First-principles data

gas-phase ion-pair formation e⁻ + CoCp(N2) → Co(N2)⁺ + Cp⁻ + e⁻; B2GP-PLYP-D3(BJ)//ωB97X-D3(BJ) (remark: not checked against measurements); thermochemical threshold energy at 0 K: 8.67 eV
gas-phase dissociative ionization e⁻ + TaCl5(NMe3) → TaCl5 + NMe3⁺ + 2 e⁻; r2SCAN-D4//ωB97X-D3(BJ) (remark: not checked against measurements); thermochemical threshold energy at 0 K: 8.45 eV
gas-phase dissociative electron attachment e⁻ + SiH3(hmds) → SiH2(hmds) + H⁻, hmds: bis(trimethylsilyl)amido; B2GP-PLYP-D3(BJ)//ωB97X-D3(BJ) (remark: not checked against measurements); thermochemical threshold energy at 0 K: 3.27 eV
gas-phase dissociative ionization e⁻ + SeH(NEtMe) → Se(NEtMe)⁺ + H + 2 e⁻; PBE0-D3(BJ)//ωB97X-D3(BJ) (remark: not checked against measurements); thermochemical threshold energy at 0 K: 10.26 eV
H-loss channel forming TiH2Cl⁻ in DEA to gaseous TiH3Cl; CCSD(T)//ωB97X-D3(BJ) (remark: not checked against measurements); thermochemical threshold energy at 0 K: 0.90 eV
AlCl2 + Br⁺ + 2e⁻ channel in the electron ionization of gas-phase AlCl2Br; B2GP-PLYP-D3(BJ)//ωB97X-D3(BJ) (remark: not checked against measurements); thermochemical threshold energy at 0 K: 15.87 eV
the gas-phase dissociative ionization e⁻ + WCl5(OH) → WCl4(OH)⁺ + Cl + 2 e⁻; PBE0-D3(BJ)//ωB97X-D3(BJ) (remark: not checked against measurements); thermochemical threshold energy at 0 K: 10.47 eV
H-loss channel forming AsH2AsH⁻ in DEA to gaseous As2H4, parent molecule: diarsane; CCSD(T)//ωB97X-D3(BJ) (remark: not checked against measurements); thermochemical threshold energy at 0 K: 1.48 eV
the gas-phase dissociative electron attachment e⁻ + NbCl5 → NbCl4 + Cl⁻; r2SCAN-D4//ωB97X-D3(BJ) (remark: not checked against measurements); thermochemical threshold energy at 0 K: -0.45 eV
Mo–S bond cleavage on electron attachment to gas-phase MoS giving S⁻ and neutral Mo; PBE0-D3(BJ)//ωB97X-D3(BJ) (remark: not checked against measurements); thermochemical threshold energy at 0 K: 1.61 eV
the gas-phase dissociative ionization e⁻ + EtCp → C7H8 (SMILES CCC1=CC=C[C]1) + H⁺ + 2 e⁻, parent molecule: ethylcyclopentadienyl radical; CCSD(T)//ωB97X-D3(BJ) (remark: not checked against measurements); thermochemical threshold energy at 0 K: 18.45 eV
gas-phase ion-pair formation e⁻ + YMeCl2 → YCl2⁺ + CH3⁻ + e⁻; r2SCAN-D4//ωB97X-D3(BJ) (remark: not checked against measurements); thermochemical threshold energy at 0 K: 9.37 eV
gas-phase dissociative ionization e⁻ + BMeI → BI + CH3⁺ + 2 e⁻; PBE0-D3(BJ)//ωB97X-D3(BJ) (remark: not checked against measurements); thermochemical threshold energy at 0 K: 13.24 eV
ReF + F⁺ + 2e⁻ channel in the electron ionization of gas-phase ReF2; CCSD(T)//ωB97X-D3(BJ) (remark: not checked against measurements; a ground state's spin is unsure); thermochemical threshold energy at 0 K: 22.66 eV
the gas-phase dissociative ionization e⁻ + BH2(CO) → BH(CO) + H⁺ + 2 e⁻; CCSD(T)//ωB97X-D3(BJ) (remark: not checked against measurements); thermochemical threshold energy at 0 K: 17.49 eV
gas-phase dissociative electron attachment e⁻ + HfCl(NMe2)3 → HfCl(NMe2)2⁻ + NMe2; PBE0-D3(BJ)//ωB97X-D3(BJ) (remark: not checked against measurements); thermochemical threshold energy at 0 K: 3.69 eV
IrOF2 + O⁺ + 2e⁻ channel in the electron ionization of gas-phase IrO2F2; CCSD(T)//ωB97X-D3(BJ) (remark: not checked against measurements; some of this molecule's thresholds have a large triples correction); thermochemical threshold energy at 0 K: 16.68 eV
the gas-phase dissociative ionization e⁻ + In(SH) → In + SH⁺ + 2 e⁻; r2SCAN-D4//ωB97X-D3(BJ) (remark: not checked against measurements); thermochemical threshold energy at 0 K: 13.57 eV
gas-phase dissociative ionization e⁻ + LuMe3 → LuMe2 + CH3⁺ + 2 e⁻; r2SCAN-D4//ωB97X-D3(BJ) (remark: not checked against measurements); thermochemical threshold energy at 0 K: 12.78 eV
the gas-phase dissociative electron attachment e⁻ + MoSCl → MoCl⁻ + S; CCSD(T)//ωB97X-D3(BJ) (remark: not checked against measurements; some of this molecule's thresholds have a large triples correction; a ground state's spin is unsure); thermochemical threshold energy at 0 K: 3.27 eV
Sn(SiH3)2⁺ (isomerized) + SiH3 + 2e⁻ channel in electron-impact ionization of gas-phase Sn(SiH3)3; r2SCAN-D4//ωB97X-D3(BJ) (remark: not checked against measurements); thermochemical threshold energy at 0 K: 9.28 eV
dissociative electron attachment to gas-phase Zr(NH2)3 producing Zr(NH2)2⁻ and NH2; B2GP-PLYP-D3(BJ)//ωB97X-D3(BJ) (remark: not checked against measurements; spin-contaminated); thermochemical threshold energy at 0 K: 4.05 eV
the gas-phase dissociative electron attachment e⁻ + Sn(nBu)Cl3 → Sn(nBu)Cl2⁻ + Cl; ωB97M-V//ωB97X-D3(BJ) (remark: not checked against measurements); thermochemical threshold energy at 0 K: 0.70 eV
gas-phase dissociative electron attachment e⁻ + AlMe2(dmp) → AlMe2⁻ + dmp, dmp: 3-dimethylaminopropyl; PBE0-D3(BJ)//ωB97X-D3(BJ) (remark: not checked against measurements); thermochemical threshold energy at 0 K: 3.41 eV
gas-phase ion-pair formation e⁻ + C6F14 → n-C4F9⁺ + C2F5⁻ + e⁻, parent molecule: perfluorohexane; B2GP-PLYP-D3(BJ)//ωB97X-D3(BJ) (remark: not checked against measurements); thermochemical threshold energy at 0 K: 10.74 eV
gas-phase dissociative electron attachment e⁻ + Rh(C5Me5)(CO) → Rh(C5Me5)⁻ + CO; PBE0-D3(BJ)//ωB97X-D3(BJ) (remark: not checked against measurements; a ground state's spin is unsure); thermochemical threshold energy at 0 K: 1.61 eV
TiCl3 + I⁺ + 2e⁻ channel in the electron ionization of gas-phase TiCl3I; r2SCAN-D4//ωB97X-D3(BJ) (remark: not checked against measurements; includes a large, rough spin-orbit shift); thermochemical threshold energy at 0 K: 13.07 eV
FeS + S⁺ + 2e⁻ channel in the electron ionization of gas-phase FeS2; CCSD(T)//ωB97X-D3(BJ) (remark: not checked against measurements; a ground state's spin is unsure); thermochemical threshold energy at 0 K: 13.01 eV
electron-impact ionization of [InCl3]2(g) with fragmentation (ion: InCl3⁺, neutral: InCl3, outgoing electrons: 2); ωB97M-V//ωB97X-D3(BJ) (remark: not checked against measurements); thermochemical threshold energy at 0 K: 12.32 eV
the gas-phase dissociative electron attachment e⁻ + ZrCl → Zr + Cl⁻; ωB97M-V//ωB97X-D3(BJ) (remark: not checked against measurements; a ground state's spin is unsure; an atom's spin-orbit lowering may be too small); thermochemical threshold energy at 0 K: 1.05 eV
F-loss channel forming ZrF3⁻ in DEA to gaseous ZrF4; CCSD(T)//ωB97X-D3(BJ) (remark: not checked against measurements); thermochemical threshold energy at 0 K: 5.63 eV
N2 + O⁺ + 2e⁻ channel in the electron ionization of gas-phase N2O, parent molecule: nitrous oxide; r2SCAN-D4//ωB97X-D3(BJ); thermochemical threshold energy at 0 K: 15.91 eV